Computed values

formula  symmetry  case  theory  CBM depth below vacuum [eV]
wurtzite AlP  P63mc  (10-10) surface, ending in AlP over AlP, from the bulk band edges  r2SCAN  3.58